Simulation summary

Calculations on IrPt8 (R-3) (NM calculation) with r2SCAN yield a shear elastic modulus of 73.5 GPa and a Young's modulus E of 203 GPa.
Calculations on AgGdGe (P63mc) with r2SCAN yield a shear elastic modulus of 48 GPa and a Young's modulus E of 121 GPa.
With PBE, we obtain for CrPV (P4/nmm) a shear elastic modulus of 95 GPa and a Young's modulus E of 248 GPa.
With r2SCAN, we obtain for AlF6Sb (R-3) a shear elastic modulus of 24 GPa and a Young's modulus E of 53 GPa.
With r2SCAN, we obtain for NiPRu (F-43m) a shear elastic modulus of 100 GPa and a Young's modulus E of 265 GPa.
With r2SCAN, we obtain for Eu3Li4Sb4 (Immm) a shear elastic modulus of 30.9 GPa and a Young's modulus E of 73 GPa.
Calculations on MoSi2-type Ni2Ta with r2SCAN yield a shear elastic modulus of 86.4 GPa and a Young's modulus E of 231 GPa.
With r2SCAN, we obtain for GaMn2Ti (Fm-3m) a shear elastic modulus of 56 GPa and a Young's modulus E of 138 GPa.
Calculations on Hg2O (P2/c) with r²SCAN+rVV10 yield a shear elastic modulus of 13 GPa and a Young's modulus E of 35 GPa.
Calculations on MgSn7 (Fm-3m) with PBE yield a shear elastic modulus of 7 GPa and a Young's modulus E of 21 GPa.
With r2SCAN, we obtain for AsPRu (Pmn21) a shear elastic modulus of 134 GPa and a Young's modulus E of 321 GPa.
Calculations on CdO (P63/mmc) with r²SCAN+rVV10 yield a shear elastic modulus of 23.1 GPa and a Young's modulus E of 65.2 GPa.